We ran r2SCAN+rVV10 on Ba2Ca3SrTe6 [C2/m, no. 12] and found that its distance to the convex hull is 24 meV/atom, its cohesive energy is 4.32 eV atom⁻¹, its density ρ is 4.75 g/cm3 and its heat of formation with spin-orbit effects included is -1.976 eV atom⁻¹.